DFT results

* Al<sub>2</sub>NbZr<sub>3</sub>C<sub>2</sub> (space group P3m1): r2SCAN reflectance (450 nm) 47 %, reflectance (550 nm) 43 %, reflectance (633 nm) 46 %, reflectance (650 nm) 47 %